compound  space group  method  result
Hg8S6SeTe  R3m  PBEsol  bulk modulus B 56 GPa
In2Ge2Ga2TeSe5  Amm2  HISS  cell volume per atom 23.7 Å^3/atom